At the transition-state theory on r2SCAN+rVV10 (no better than guessing on published processes) level, the initial uptake of tricarbonyl(trimethylenemethane)ruthenium after the inhibitor trimethoxy(propyl)silane (100 Pa; a layer with a one-molecule gap in each cell wherever it stays) on bare C54-TiSi2(001) versus amorphous SiO2 with 4.1 OH per nm² (precursor at 10 Pa) (remark: this method missed its lab check on sticking probabilities; first steps on ideal surfaces, not a film's selectivity; one patch of a glass that a learned potential made; the reference surface relaxed to a lower form; the slab has a lower form; this approach missed its lab check on selectivity; uptake on TiSi2(001) is rough) shows a base-10 logarithm of the TiSi₂(001)-to-SiO₂ uptake rate ratio at 150 °C of 7.6.